According to LAK on r2SCAN geometries, an In atom (neighbours O at 2.05, 2.12, 2.18, 2.19 and 2.22 Å; nearest metal Zn at 3.06 Å; 4.6 Å from the defect) at an O vacancy holding one H (charge 0; as H on metal; the missing O was bonded to 3 In; nearest metals In at 2.1 Å, In at 2.1 Å, In at 2.2 Å, Zn at 2.9 Å and Ga at 3.5 Å) in amorphous InGaZnO4 (cooled at 3 K/ps) (remark: not checked against measurements; a learned potential made the glass; it may ionize in a larger cell; the isotropic part lacks core polarization; this form is never the stable one in HSE06) has an isotropic hyperfine constant A_iso of ¹¹⁵In of 145 MHz, a smallest-magnitude principal value of the ¹¹⁵In hyperfine tensor of 141 MHz, an intermediate-magnitude principal value of the ¹¹⁵In hyperfine tensor of 142 MHz and a ¹¹⁵In hyperfine interaction along the principal axis of strongest coupling of 154 MHz.
According to r2SCAN-D4/SMD//B3LYP-D4 with 12 explicit outer waters, the aqueous equilibrium [GaF4(H2O)2]⁻ + F⁻ ⇌ [GaF5(H2O)]²⁻ + H2O (remark: the same calculation in ωB97M-V/SMD missed its lab check; the method's mean absolute error on like measurements is 1.9 log units) has a log₁₀ K_bind (25 °C) of -2.7.
According to DFT-r2SCAN, interstitial Au in alpha-quartz SiO2 (P3221) (net spin 1 μB at charge 0 and 0 μB at charge -1, in a metastable form at charge 0) (remark: one charge is never the lowest (negative U); this method missed its lab check) has an acceptor ionization energy (0/-) of 2.35 eV and a trap depth E_c − E_t (0/-) of 4.26 eV.
At the harmonic transition-state theory on RPBE//rev-vdW-DF2 level, the reaction (CH3)3CNH2* → CH3C(CH2)(CH3)NH2* + H* on Mo(110) precovered with 3.6 PF3 per nm² (1.12 nm² cell) (remark: any barrier to entering the layer is left out; may be too fast, as any rise to the separated fragments isn't counted) shows a base-10 logarithm of the reaction probability per incident gas molecule at 300 °C, if not blocked by the layer of -9.4.
According to r2SCAN-D4/SMD//B3LYP-D4 with no outer waters and a literature proton hydration energy, the ionization of [TiO(C3H2O4)(H2O)3] in water to its conjugate base [Ti(C3H2O4)(OH)3(H2O)]⁻ and H⁺ (ligand, in any protonation state: malonate) (remark: the same calculation in ωB97M-V/SMD missed its lab check; the method's mean absolute error on like measurements is 4.0 log units) has an ionisation constant pKa at 25 °C of -0.2.
At the ωB97M-V/SMD//B3LYP-D4 level, the wet-etch step in which aqueous OH⁻ breaks the Si-H bond of the silicon model cluster SiH(SiH3)2-H (2 additional explicit water molecules, 1 M etchant, associative pathway, not the lowest path found) (remark: this method missed its lab check) shows a Gibbs free energy barrier at 25 °C (largest rise from the reactants or any preceding minimum) of 67.0 kJ/mol.
According to RPBE, a periodically ordered alloy containing 1 Y_Al per 8 Al lattice sites in Al1 N1 (P63mc, No. 186) (wurtzite, charge-neutral Al7YN8 supercell, space group P3m1, uniaxial tension along [0001], other stress components relaxed) has a true stress at 12.1% tensile strain of 25.0 GPa, a true stress at 12.5% tensile strain of 25.0 GPa and a true stress at 12.8% tensile strain of 24.5 GPa.
At the ωB97M-V/SMD//B3LYP-D4 level, the Si(NH2)F2-NH2 + H3O⁺ acid hydrolysis reaction in water (Si–N cleavage, silicon nitride cluster model) (with 3 extra explicit water molecules and 1 M etchant, via an associative route) (remark: this method missed its lab check) shows an electronic energy of INT4 (adduct) relative to the separated reactants of -152.0 kJ/mol, an electronic energy of the fourth transition state relative to the separated reactants (Si-O forms) of -136.5 kJ/mol, a ΔE_el(INT5, adduct) vs. separated reactants of -166.3 kJ/mol, an electronic energy of the fifth transition state relative to the separated reactants (Si-N breaks and H transfer) of -96.7 kJ/mol and an electronic energy change from the isolated reactants to the product complex of -198.2 kJ/mol.
At the DFT-r2SCAN level, Sn-doped InAs (F-43m, 6.6×10²⁰ cm⁻³, 3.7% of In sites substituted) (periodic impurity array (q = 0), undoped r2SCAN+rVV10 latt. params., w/o SOC) (remark: the same calculation in HSE06 missed its lab check) shows a calculated Δ(E_C − E_V) on doping for the host-like band edges of -0.073 eV.
According to harmonic transition-state theory on r2SCAN+rVV10//rev-vdW-DF2, the reaction Ru(EtCp)2* → Ru(cyclo[C(CHCH3)CHCHCHCH])(EtCp)* + H* on Ru(10-11) (remark: the same calculation in rev-vdW-DF2 missed its lab check on barriers) has a log10 of the forward rate constant in s⁻¹ at 200 °C of 10.7, a log10 of the forward rate constant in s⁻¹ at 300 °C of 11.1, a log10 of the forward rate constant in s⁻¹ at 400 °C of 11.4, a 300 °C reverse rate constant per site at unit coverages, log10(k/s⁻¹) of -17.4 and a log10 of the probability of reaction per surface impingement from the gas at 300 °C of 0.0.
At the PBEsol on r2SCAN geometries level, the recoil ejection of H from the surface of Si(100)-(2×1), with one H on each dimer atom (kick 25° from the outward normal at a random open azimuth to the H atom, which has 1 H-Si bond to the surface and is outermost, 1.18 nm² cell at 0 K) (remark: the same calculation in r2SCAN missed its lab check on differences between elements' cohesive energies) shows a neutral H removal energy at frozen geometry of 3.51 eV.
At the HSE06 on r2SCAN geometries level, an O atom (bonded to 2 In, 1 Ga and 1 Zn; 3.98 Å from the defect) at interstitial H (charge -1; as a hydroxyl; nearest metals Zn at 2.3 Å, Zn at 2.6 Å, Zn at 2.6 Å, In at 2.7 Å and Ga at 3.0 Å) in amorphous 5:1:3 indium-gallium-zinc oxide (remark: such values missed their lab check; a learned potential made the glass; it may ionize in a larger cell; metals trap two of the electrons, and in HSE06 such forms are almost never as stable as charge +1; the sign means little, as η is near 1) shows a ¹⁷O quadrupolar coupling constant C_Q of 2.36 MHz.